ωB97X-D3(BJ) run on product complex of the gas-phase ligand exchange Nb(N(CH3)2)5 + AlH(CH3)2 → NbH(N(CH3)2)4 + Al(N(CH3)2)(CH3)2, singlet state finished: r(Al–N) for the bond made in the reaction = 1.91 Å, bond order (Mayer) of the Al–N bond formed on going from reactants to products = 0.63
ωB97X-D3(BJ) run on transition state of the gas-phase ligand exchange Hf(N(CH3)2)3Cp + Al(CH3)3 → Hf(N(CH3)2)2(CH3)Cp + Al(N(CH3)2)(CH3)2, via the spin-singlet route finished: r(Al–N) for the bond being formed = 1.80 Å, Mayer bond order of the forming Al-N bond = 1.03